First-principles data

HSE06 predicts that an O vacancy (charge +1; the missing O was bonded to 2 In, 1 Ga and 1 Zn; nearest metals Ga at 1.9 Å, In at 2.4 Å, In at 2.5 Å, Zn at 2.5 Å and In at 3.6 Å) in amorphous In-Ga-Zn oxide (In:Ga:Zn = 3:1:1) (remark: not checked against measurements; a learned potential made the glass; it may ionize in a larger cell) has an energy relative to the mean of the two neighbouring charge states (positive if this form is never stable) of 0.46 eV.
HSE06 predicts that an O vacancy (charge +1; the missing O was bonded to 1 In and 1 Ga; nearest metals Ga at 1.9 Å, In at 1.9 Å, In at 3.2 Å, Zn at 3.5 Å and Zn at 3.9 Å) in InGaZnO₄ (amorphous, low density, 4.75 g/cm³) (remark: not checked against measurements; a learned potential made the glass) has an energy relative to the mean of the two neighbouring charge states (positive if this form is never stable) of 0.44 eV.
HSE06 gives an O vacancy (charge +1; the missing O was bonded to 3 In; nearest metals In at 2.2 Å, In at 2.2 Å, In at 2.4 Å, Zn at 3.2 Å and Zn at 3.4 Å) in In-Zn-O in the amorphous phase (In:Zn at. ratio 1:1) (remark: not checked against measurements; a learned potential made the glass; it may ionize in a larger cell) an energy relative to the mean of the two neighbouring charge states (positive if this form is never stable) of 0.75 eV.
HSE06 predicts that an O vacancy (charge +1; the missing O was bonded to 3 Ga; nearest metals Ga at 1.7 Å, Ga at 1.7 Å, Ga at 1.9 Å, Ga at 3.2 Å and Zn at 3.3 Å) in Ga-Zn-O in the amorphous phase (Ga:Zn at. ratio 5:1) (remark: not checked against measurements; a learned potential made the glass) has an energy relative to the mean of the two neighbouring charge states (positive if this form is never stable) of 0.85 eV.
HSE06 predicts that an O vacancy holding one H (charge 0; as H on metal; the missing O was bonded to 3 Ga; nearest metals Ga at 1.7 Å, Ga at 1.9 Å, Ga at 2.2 Å, Zn at 3.1 Å and Ga at 3.1 Å) in Ga-Zn-O in the amorphous phase (Ga:Zn at. ratio 2:1) (remark: not checked against measurements; a learned potential made the glass) has an energy relative to the mean of the two neighbouring charge states (positive if this form is never stable) of 0.75 eV.
HSE06 predicts that an O vacancy (charge +1; the missing O was bonded to 1 In, 1 Ga and 2 Zn; nearest metals Ga at 1.9 Å, Zn at 2.2 Å, Zn at 2.2 Å, In at 2.4 Å and In at 3.5 Å) in amorphous In-Ga-Zn oxide (In:Ga:Zn = 3:2:1) (remark: not checked against measurements; a learned potential made the glass; it may ionize in a larger cell) has an energy relative to the mean of the two neighbouring charge states (positive if this form is never stable) of 0.74 eV.
HSE06 gives an O vacancy (charge +1; the missing O was bonded to 1 In, 1 Ga and 2 Zn; nearest metals Zn at 1.8 Å, Zn at 2.1 Å, In at 2.1 Å, Ga at 2.4 Å and Zn at 3.5 Å) in amorphous multicomponent oxide with In, Ga and Zn cations in a mole ratio of 1:1:2 (remark: not checked against measurements; a learned potential made the glass; it may ionize in a larger cell) an energy relative to the mean of the two neighbouring charge states (positive if this form is never stable) of 0.91 eV.
HSE06 predicts that an O vacancy holding one H (charge 0; as H on metal; the missing O was bonded to 4 Zn; nearest metals Zn at 1.7 Å, Zn at 1.8 Å, Zn at 2.3 Å, Zn at 3.2 Å and Zn at 3.4 Å) in In-Zn-O in the amorphous phase (In:Zn at. ratio 1:2) (remark: not checked against measurements; a learned potential made the glass) has an energy relative to the mean of the two neighbouring charge states (positive if this form is never stable) of 1.41 eV.
HSE06 gives an O vacancy (charge +1; the missing O was bonded to 3 In; nearest metals In at 1.9 Å, In at 2.0 Å, In at 2.1 Å, In at 3.5 Å and In at 3.8 Å) in In-Zn-O in the amorphous phase (In:Zn at. ratio 5:1) (remark: not checked against measurements; a learned potential made the glass; it may ionize in a larger cell) an energy relative to the mean of the two neighbouring charge states (positive if this form is never stable) of 0.60 eV.
HSE06 predicts that an O vacancy (charge +1; the missing O was bonded to 2 In and 1 Ga; nearest metals In at 1.9 Å, In at 2.0 Å, Ga at 2.8 Å, In at 3.2 Å and In at 4.0 Å) in amorphous In-Ga-Zn oxide (In:Ga:Zn = 4:1:1) (remark: not checked against measurements; a learned potential made the glass; it may ionize in a larger cell) has an energy relative to the mean of the two neighbouring charge states (positive if this form is never stable) of 0.70 eV.
HSE06 gives an O vacancy (charge +1; the missing O was bonded to 3 Ga; nearest metals Ga at 1.7 Å, Ga at 1.9 Å, Ga at 2.2 Å, Ga at 3.4 Å and Ga at 3.5 Å) in amorphous multicomponent oxide with In, Ga and Zn cations in a mole ratio of 1:3:2 (remark: not checked against measurements; a learned potential made the glass) an energy relative to the mean of the two neighbouring charge states (positive if this form is never stable) of 1.07 eV.
HSE06 predicts that an O vacancy (charge +1; the missing O was bonded to 4 In; nearest metals In at 2.2 Å, In at 2.2 Å, In at 2.3 Å, In at 2.3 Å and In at 3.4 Å) in amorphous In-Ga-Zn oxide (In:Ga:Zn = 10:1:1) (remark: not checked against measurements; a learned potential made the glass; it may ionize in a larger cell) has an energy relative to the mean of the two neighbouring charge states (positive if this form is never stable) of 0.14 eV.
HSE06 predicts that an O vacancy (charge +1; the missing O was bonded to 1 In and 2 Ga; nearest metals Ga at 1.5 Å, Ga at 2.0 Å, In at 2.5 Å, Ga at 3.3 Å and Ga at 3.6 Å) in amorphous In-Ga oxide (In:Ga = 1:5) (remark: not checked against measurements; a learned potential made the glass) has an energy relative to the mean of the two neighbouring charge states (positive if this form is never stable) of 0.96 eV.
HSE06 gives an O vacancy (charge +1; the missing O was bonded to 4 Zn; nearest metals Zn at 1.7 Å, Zn at 2.1 Å, Zn at 2.1 Å, Zn at 2.6 Å and Zn at 3.2 Å) in Ga-Zn-O in the amorphous phase (Ga:Zn at. ratio 1:2) (remark: not checked against measurements; a learned potential made the glass) an energy relative to the mean of the two neighbouring charge states (positive if this form is never stable) of 0.51 eV.
HSE06 predicts that an O vacancy (charge +1; the missing O was bonded to 2 Ga; nearest metals Ga at 1.7 Å, Ga at 1.9 Å, Ga at 2.6 Å, In at 3.3 Å and In at 3.6 Å) in amorphous In-Ga oxide (In:Ga = 1:2) (remark: not checked against measurements; a learned potential made the glass) has an energy relative to the mean of the two neighbouring charge states (positive if this form is never stable) of 0.38 eV.
HSE06 predicts that an O vacancy (charge +1; the missing O was bonded to 3 Ga and 1 Zn; nearest metals Ga at 1.7 Å, Ga at 2.0 Å, Ga at 2.4 Å, Zn at 2.6 Å and Ga at 3.6 Å) in amorphous In-Ga-Zn oxide (In:Ga:Zn = 1:4:1) (remark: not checked against measurements; a learned potential made the glass) has an energy relative to the mean of the two neighbouring charge states (positive if this form is never stable) of 0.93 eV.
HSE06 predicts that an O vacancy (charge +1; the missing O was bonded to 4 Zn; nearest metals Zn at 1.8 Å, Zn at 2.0 Å, Zn at 2.2 Å, Zn at 2.7 Å and Zn at 3.6 Å) in Ga-Zn-O in the amorphous phase (Ga:Zn at. ratio 1:5) (remark: not checked against measurements; a learned potential made the glass) has an energy relative to the mean of the two neighbouring charge states (positive if this form is never stable) of 0.33 eV.
HSE06 predicts that an O vacancy (charge +1; the missing O was bonded to 1 Ga and 2 Zn; nearest metals Ga at 1.6 Å, Zn at 1.6 Å, Zn at 2.5 Å, Ga at 3.3 Å and Ga at 3.3 Å) in Ga-Zn-O in the amorphous phase (Ga:Zn at. ratio 1:1) (remark: not checked against measurements; a learned potential made the glass) has an energy relative to the mean of the two neighbouring charge states (positive if this form is never stable) of 0.92 eV.
HSE06 gives an O vacancy (charge +1; the missing O was bonded to 1 In, 2 Ga and 1 Zn; nearest metals In at 1.8 Å, Ga at 2.1 Å, Zn at 2.1 Å, Ga at 2.2 Å and In at 3.8 Å) in amorphous multicomponent oxide with In, Ga and Zn cations in a mole ratio of 3:1:2 (remark: not checked against measurements; a learned potential made the glass; it may ionize in a larger cell) an energy relative to the mean of the two neighbouring charge states (positive if this form is never stable) of 0.62 eV.
HSE06 gives an O vacancy (charge +1; the missing O was bonded to 1 In, 1 Ga and 1 Zn; nearest metals Ga at 1.7 Å, In at 2.1 Å, Zn at 2.4 Å, In at 3.5 Å and In at 3.5 Å) in amorphous In-Ga-Zn oxide (In:Ga:Zn = 1:1:4) (remark: not checked against measurements; a learned potential made the glass; it may ionize in a larger cell) an energy relative to the mean of the two neighbouring charge states (positive if this form is never stable) of 0.66 eV.
HSE06 predicts that an O vacancy holding one H (charge 0; as H on metal; the missing O was bonded to 3 Ga; nearest metals Ga at 1.4 Å, Ga at 1.8 Å, Ga at 2.6 Å, Ga at 3.4 Å and Ga at 3.5 Å) in Ga₂O₃ in the amorphous state (remark: not checked against measurements; a learned potential made the glass) has an energy relative to the mean of the two neighbouring charge states (positive if this form is never stable) of 1.15 eV.
HSE06 predicts that an O vacancy (charge +1; the missing O was bonded to 1 In, 1 Ga and 1 Zn; nearest metals Ga at 1.9 Å, Zn at 2.4 Å, In at 2.5 Å, Zn at 2.9 Å and In at 3.5 Å) in amorphous In-Ga-Zn oxide (In:Ga:Zn = 4:2:3) (remark: not checked against measurements; a learned potential made the glass; it may ionize in a larger cell) has an energy relative to the mean of the two neighbouring charge states (positive if this form is never stable) of 0.11 eV.
HSE06 gives an O vacancy (charge +1; the missing O was bonded to 2 Ga and 1 Zn; nearest metals Ga at 1.6 Å, Zn at 2.6 Å, Ga at 2.7 Å, Ga at 2.9 Å and Ga at 3.1 Å) in amorphous multicomponent oxide with In, Ga and Zn cations in a mole ratio of 1:2:1 (remark: not checked against measurements; a learned potential made the glass) an energy relative to the mean of the two neighbouring charge states (positive if this form is never stable) of 0.47 eV.
HSE06 gives an O vacancy (charge +1; the missing O was bonded to 1 In, 2 Ga and 1 Zn; nearest metals Ga at 1.8 Å, Ga at 2.3 Å, In at 2.3 Å, Zn at 2.8 Å and Ga at 3.4 Å) in amorphous In-Ga-Zn oxide (In:Ga:Zn = 2:3:1) (remark: not checked against measurements; a learned potential made the glass) an energy relative to the mean of the two neighbouring charge states (positive if this form is never stable) of 1.02 eV.